Simulation summary

hexagonal La2O3 (P-3m1), Hf on La's site next to Sr on La's site, charge 0, on the O site with 4 La at 2.37 to 2.45 Å, atom: Sr with 7 O at 2.43 to 3.02 Å, part of the defect / r²SCAN ΔSCF (remark: such values missed their lab check, which had only other elements) / ΔE<sub>B</sub>(Sr 3d) relative to Sr_La (q = -1) 0.33 eV / initial-state contribution to the Sr 3d core-level shift relative to substitutional Sr on the La site in charge state -1 0.32 eV / Sr 3d XPS shift due to final-state effects (referenced to strontium substituting for lanthanum in the -1 charge state) 0.01 eV